First-principles data

According to crystal optics for second-harmonic generation (r²SCAN's bands, shifted to HSE06's gap), zinc iodate (P2₁) has a shortest wavelength generated by phase-matched frequency doubling of 309 nm, a birefringence at 1550 nm of 0.136 and a spatial walk-off in the optimum phase-matching direction for SHG of 1550 nm light of 4.0 degrees.